Computed values

- Ca3AsI3 in Pm-3m: PBE0@PBE computed minimum direct band gap 2.859 eV